Crystal	Space group	Case	Theory	Remark	Result
Mg5Au4Ge	P4/mmm	-	r²SCAN+SOC	-	density of states within about 0.2 eV of the Fermi level 0.266 states/eV per atom
HgAuRbS2	#2	As incorporated on the S sublattice, substituted fraction x = 1/12	HISS	doubtful	net spin moment of the cell 1 μB
MoWTaP3	#146	vanadium incorporated on the W sublattice, substituted fraction x = 1/4	r2SCAN	-	density of states within about 0.4 eV of the Fermi level 0.454 states/eV per atom
HfY2C3	#12	-	PET-MAD-S 1.6 (machine-learned potential)	-	volume 15.1 Å³/atom
HgCdMgTe3	#8	-	LDA	-	hole mass (harmonic mean over directions) 0.147 m_e
VPt3S3Se5	Cm	sheet, 1 layer	PBEsol	-	magnetic moment 0.08 μB/atom
Ca2MgSbBi	#36	neutral vacant Sb site, 30-site supercell	HSE06	-	calculated widest gap near the Fermi level 0.982 eV; calculated gap between filled and empty levels 0.000 eV
YScCr2O8	I-4m2	(100) surface, 3.5 Å film	HSE06	doubtful	electron affinity 4.50 eV
La3Pt2	R-3	Sr substituting for La (10-fold site), 1 in 18	HSE06	-	density of states within about 0.4 eV of the Fermi level 0.759 states/eV per atom
BaCa3Pd8	P3m1	neutral Pd vacancy (site 1 of 4), 36-atom cell	r²SCAN+SOC	-	density of states within about 0.4 eV of the Fermi level 0.349 states/eV per atom
In6YLa	#123	Tl incorporated on the In sublattice (next to 8 In, 2 La and 2 Y), substituted fraction x = 1/24	r2SCAN	-	substitution energy 0.29 eV
PbSeO4	P21/c	(001) surface, 10.5 Å film	r²SCAN+rVV10	-	ionization potential 7.82 eV
cubic Ti2C	-	-	AM05	-	density of states within about 0.4 eV of the Fermi level 0.511 states/eV per atom
Al2Pt3La	#191	neutral vacant La site, 36-site supercell	r²SCAN+SOC	-	density of states within about 0.4 eV of the Fermi level 0.356 states/eV per atom
AlCoIrTa	#99	Hf incorporated on the Ta sublattice, substituted fraction x = 1/8	HSE06	-	density of states within about 0.4 eV of the Fermi level 0.411 states/eV per atom
Ag2CaGeSi	#107	(100) surface, film thickness 4.3 Å	PBEsol	-	mean distance to the nearest neighbour 2.546 Å; distance between the film's outermost nuclei 3.124 Å; shortest distance between two atoms 2.388 Å
CoNi2Cu2	I4mm	-	PBEsol	-	density of states within about 0.4 eV of the Fermi level 1.064 states/eV per atom; spin polarisation near the Fermi level -48.16 %; largest spin moment on one atom 1.649 μB
CuCo2Ta	#225	Nb incorporated on the Ta sublattice, substituted fraction x = 1/8	PBEsol	-	substitution energy 0.20 eV
BiRhS2	#166	neutral Bi antisite on the S site, 28-atom cell, μi = μi(pure element)	HSE06	doubtful: it includes the strain energy of another functional's geometry	formation energy 2.38 eV
NiSrO3	#186	(10-10) surface, film thickness 4.6 Å	HSE06	-	calculated band gap 3.26 eV
NiPt2Co3Fe2	#5	-	r2SCAN	-	density of states within about 0.4 eV of the Fermi level 0.749 states/eV per atom; spin polarisation near the Fermi level -66.19 %; largest spin moment on one atom 3.079 μB
Nb3ZrMg4N8	#166	-	r²SCAN+SOC	-	density of states within about 0.4 eV of the Fermi level 0.273 states/eV per atom
In7Pd3	#229	Pt incorporated on the Pd sublattice, substituted fraction x = 1/12	r²SCAN+rVV10	-	substitution energy -0.22 eV
MgHfZrZn	P4mm	-	PBEsol	-	density of states within about 0.2 eV of the Fermi level 0.719 states/eV per atom; mean Fermi velocity 3.554 10⁵ m/s; shear modulus (Hill average) 43.31 GPa; Young's modulus (Hill average) 110.4 GPa; elastic constant C11 139.1 GPa; elastic constant C12 35.97 GPa